Calculated properties

r2SCAN run on interstitial O2 molecule in InGaZnO4 (amorphous, 270 K/ps cooling), at a site beside a void where it rests at charge 0 as a triplet O2 molecule, with O bonded to In at 2.60 Å, and O bonded to Zn at 2.37 Å, Fermi level at the conduction band minimum, against O2 gas (remark: a learned potential made the glass; not checked against measurements, and a related check on crystals missed; without dispersion; one site in one model) finished: formation energy (charge 0) = 0.88 eV, formation energy (charge -1) = 0.17 eV, formation energy (charge -2) = -0.19 eV
rev-vdW-DF2 run on cyclo-CH2CHCHCHCHCH adsorbed on Ru(10-11) (remark: this method missed its lab check) finished: formation energy (against CH4(g) and H2(g)) = 3.82 eV
optB88-vdW//rev-vdW-DF2 run on Al(CH3) on the (111) surface of rhodium (remark: the same calculation in rev-vdW-DF2 missed its lab check) finished: formation energy (against Al(s), CH4(g) and H2(g)) = -1.46 eV
rev-vdW-DF2 run on AlHBr adsorbed on an aluminum-terminated γ-TiAl(110) slab (remark: this method missed its lab check; some starts fell apart, so it may be short-lived) finished: formation energy (against Al(s) and HBr(g)) = -2.05 eV
optB88-vdW//rev-vdW-DF2 run on NH2NH adsorbate on the Mo(110) slab with a pre-existing adlayer of 1.7 Cp rings/nm², supercell area of 1.75 nm² (remark: the same calculation in rev-vdW-DF2 missed its lab check on clean surfaces) finished: formation energy (against NH3(g) and H2(g)) = -0.16 eV
DD-PBE0 run on substitutional N on the O site in amorphous In-Zn-O (In:Zn = 1:2), at an O site originally bonded to Zn at 1.93 Å, Zn at 2.07 Å, Zn at 2.07 Å, Zn at 2.15 Å, Zn at 2.16 Å, Fermi level at the conduction band minimum, against ½N2 and ½O2 (remark: a learned potential made the glass; not checked against measurements, and a related check on crystals missed; one site in one model) finished: formation energy (charge +1) = 5.32 eV, formation energy (charge -1) = 3.34 eV
r²SCAN+rVV10//rev-vdW-DF2 run on Al(N(CH3)2) adsorbed on Al/Ni-terminated NiAl(110) precovered with 6.4 O per nm², 0.94 nm² cell (remark: the same calculation in rev-vdW-DF2 missed its lab check on clean surfaces; the search may have missed a lower arrangement of the layer) finished: formation energy (against Al(s), CH4(g), NH3(g) and H2(g)) = 0.05 eV, change in adsorption energy from the clean surface (positive if weaker) = -0.70 eV
optB88-vdW//rev-vdW-DF2 run on incoming H atom adsorbed on Ir(111) with 7.8 CH per nm² already on the surface, supercell area of 1.03 nm² (remark: the same calculation in rev-vdW-DF2 missed its lab check on clean surfaces) finished: formation energy (against H2(g)) = -0.31 eV, change in adsorption energy from the clean surface (positive if weaker) = 0.16 eV
r²SCAN+rVV10//rev-vdW-DF2 run on Ru(tmm)(CO)2 adsorbed on Al-terminated RuAl(100), tmm: trimethylenemethane (remark: the same calculation in rev-vdW-DF2 missed its lab check; a bond is so stretched that an adsorbate may be little more than its pieces) finished: formation energy (against Ru(s), CH4(g), H2O(g) and H2(g)) = 6.40 eV
HSE06 run on an O vacancy holding one H in amorphous Ga-Zn oxide (Ga:Zn = 1:2), mean over 3 sites with 4 Zn around the site, Fermi level at the conduction band minimum, against ½O2 and ½H2 (remark: a learned potential made the glass; not checked against measurements; some of its traps are shallow in r2SCAN, and may ionise in a larger cell) finished: formation energy (charge -1) = 4.37 eV
r²SCAN+rVV10//rev-vdW-DF2 run on SiCl2OCH(CH3)2 adsorbed on the silicon-terminated (021) face of the C49 polymorph of TiSi2 (a axis shortest, b axis longest) (remark: the same calculation in rev-vdW-DF2 missed its lab check) finished: formation energy (against CH4(g), H2O(g), SiH4(g), HCl(g) and H2(g)) = -1.44 eV
rev-vdW-DF2 run on NH2 adsorbed on Al/Co-terminated CoAl(110) (remark: this method missed its lab check) finished: formation energy (against NH3(g) and H2(g)) = -0.62 eV
HSE06 run on O2 molecule at an interstitial site in amorphous InGaZnO with an In:Ga:Zn ratio of 2:1:3, at a site beside a void where it rests at charge 0 as a triplet O2 molecule, with O bonded to Zn at 2.32 Å, and O bonded to Zn at 2.35 Å, Fermi level at the conduction band minimum, against O2 gas (remark: a learned potential made the glass; not checked against measurements, and a related check on crystals missed; without dispersion; one site in one model) finished: formation energy (charge -1) = 1.14 eV, formation energy (charge -2) = 0.25 eV
RPBE//rev-vdW-DF2 run on Mo((CH3)3CN)2(HN(CH3)2)(NH) adsorbed on Mo/N-terminated β-Mo2N(001) (remark: the same calculation in rev-vdW-DF2 missed its lab check) finished: formation energy (against Mo(s), CH4(g), NH3(g) and H2(g)) = 9.69 eV
r2SCAN run on O_i in a-Ga-Zn-O (Ga:Zn = 2:1), at a site where it rests at charge 0 as a peroxide ion, with O bonded to Ga at 1.94 Å, Ga at 1.96 Å, and O bonded to Ga at 1.89 Å, Zn at 2.33 Å, Fermi level at the conduction band minimum, against ½O2 (remark: a learned potential made the glass; not checked against measurements, and a related check on crystals missed; one site in one model) finished: formation energy (charge -2) = -2.17 eV
HISS run on an O vacancy near the interface of SiO2 on the polar faces of GaN, 5.9 Å into the amorphous SiO2 from interface 2, the N face, (000-1), of GaN against SiO2, at a site bonded to 2 Si, Fermi level at the VBM of GaN, against O2 molecules (remark: one site in one model; includes a wider rearrangement of the stack; not converged with the cell's size; not checked against measurements) finished: formation energy (charge +2) = 0.77 eV, formation energy (charge +1) = 3.84 eV
HSE06 run on single hydrogen atom at an oxygen vacancy site in amorphous In-Ga-Zn oxide, cation ratio In:Ga:Zn = 1:3:2, averaged over sites, E_F = CBM, ½O2 and ½H2 references (remark: a learned potential made the glass; not checked against measurements; some of its traps are shallow in r2SCAN, and may ionise in a larger cell) finished: formation energy (charge -1) = 4.48 eV
optB88-vdW//rev-vdW-DF2 run on W(C2H5) adsorbed on W(110) (remark: the same calculation in rev-vdW-DF2 missed its lab check) finished: formation energy (against W(s), CH4(g) and H2(g)) = 1.94 eV
HISS run on interstitial hydrogen near the interface between amorphous Al2O3 and the underlying amorphous InGa3Zn2O8, within amorphous Al2O3, 5.7 Å off interface 2, attached to 1 O in charge state q = +1, to 2 Al in charge state q = -1, electron chemical potential at the VBM of a-InGa3Zn2O8, H2 molecules as reference (remark: one site in one model; not checked against measurements) finished: formation energy (charge +1) = -3.80 eV, formation energy (charge 0) = 2.50 eV
r2SCAN run on N on O's site in amorphous In-Ga-Zn oxide (In:Ga:Zn = 3:1:1), at an O site originally bonded to Zn at 1.91 Å, Zn at 1.94 Å, In at 2.10 Å, Fermi level at the conduction band minimum, against ½N2 and ½O2 (remark: a learned potential made the glass; not checked against measurements, and a related check on crystals missed; one site in one model; may include the glass's own relaxation; includes a lasting rearrangement of the glass) finished: formation energy (charge +1) = 5.15 eV
RPBE//rev-vdW-DF2 run on AlCpCl adsorbed on Al-terminated Al3Ti(110) (remark: the same calculation in rev-vdW-DF2 missed its lab check) finished: formation energy (against Al(s), CH4(g), HCl(g) and H2(g)) = 4.72 eV
RPBE//rev-vdW-DF2 run on carbon adatom on the (0001) face of Ti5Si3 with both silicon and titanium in the terminating layer (remark: the same calculation in rev-vdW-DF2 missed its lab check; the program warned about an electronic state) finished: formation energy (against CH4(g) and H2(g)) = 1.47 eV
HSE06 run on Cl_i in a-In-Zn-O (In:Zn = 5:1), position occupied in the -1 charge state by chloride, with In–Cl bond distances of 2.55 and 2.89 Å, ε_F at the CBM, Cl chemical potential taken from ½Cl2 (remark: a learned potential made the glass; not checked against measurements; one site in one model) finished: formation energy (charge -1) = -0.57 eV
HISS run on N on O's site in amorphous Ga-Zn oxide (Ga:Zn = 5:1), at an O site originally bonded to Ga at 1.90 Å, Ga at 1.92 Å, Zn at 2.01 Å, Zn at 2.12 Å, Fermi level at the conduction band minimum, against ½N2 and ½O2 (remark: a learned potential made the glass; not checked against measurements, and a related check on crystals missed; a single hole may be bound too weakly; one site in one model) finished: formation energy (charge 0) = 4.99 eV